Simulation summary

We ran PBEsol on SrCaZrTiO6 (space group I-4) (remark: doubtful: it includes the strain energy of another functional's geometry) and found that its formation energy referenced to the I4/m phases of Sr2ZrTiO6 and Ca2ZrTiO6 is 2.109 meV per atom.